Computed values

Sc6Sb3As2Se (space group C2/m, no. 12) by r²SCAN => imaginary part of the interband dielectric function at 3 eV 14, imaginary part of the interband dielectric function at 5 eV 7.7
RuW2Te4 (space group P1, no. 1) by r²SCAN+rVV10 => mean Ru Bader volume 16.0 Å³, mean W Bader volume 15.5 Å³, mean Te Bader volume 32.5 Å³
BaIn2Sn3 (space group C2/m, no. 12) by r²SCAN => mean net atomic charge of Ba from Bader analysis 1.24 e, mean net atomic charge of In from Bader analysis -0.13 e, mean net atomic charge of Sn from Bader analysis -0.33 e
TbPdSb (space group P6_3/mmc, no. 194) by r²SCAN => per-atom electron population of the occupied Sb(5p) states 3.8, occupied Sb 5p band center relative to the Fermi level -3.57 eV
Rh2Ir (space group Immm, no. 71) by r²SCAN => real relative permittivity (n² − k²) at 633 nm -36, imaginary part of the dielectric constant at a wavelength of 633 nm 39
Y6PSe5 (space group C2/m, no. 12) by r²SCAN => imaginary part of the interband dielectric function at 0.5 eV 73, imaginary part of the interband dielectric function at 0.75 eV 54, imaginary part of the interband dielectric function at 1 eV 23, imaginary part of the interband dielectric function at 1.25 eV 10, imaginary part of the interband dielectric function at 1.5 eV 5.6, imaginary part of the interband dielectric function at 2 eV 2.8
Ge7Si9 (space group P1, no. 1) by r²SCAN => density of states effective mass for electrons 0.72 m₀, effective density of states at the conduction band edge at room temperature 1.5e+19 cm^-3, gap to the next-higher conduction band 0.04 eV, hole eff. mass 0.29 m₀, m_dh* 0.68 m₀, valence band effective density of states N_v at room temperature 1.4e+19 cm^-3
C18H12N2S2 (space group C2, no. 5) by r²SCAN+rVV10 => shortest C–H bond length 1.08 Å, shortest C–N bond length 1.32 Å, shortest C–C distance 1.39 Å, shortest N–S bond length 1.64 Å
Ca8Pt2Ag (space group Cm) by r²SCAN => bulk modulus 28 GPa
MgSi (space group P2_1/m, no. 11) by HSE06 => calculated band gap E_g 0.00 eV
Ca4AgInN2 (space group Amm2, no. 38) by r²SCAN => mean Ca Bader volume 14.6 Å³, mean Ag Bader volume 33.8 Å³, mean In Bader volume 36.2 Å³, mean N Bader volume 21.2 Å³
LaIrF7 (space group P21/c) by r²SCAN => maximum sphere-projected spin moment 0.51 μB, relative energy of the lowest-lying non-altermagnetic spin structure (lowest altermagnet taken as zero) -2.0 meV per magnetic atom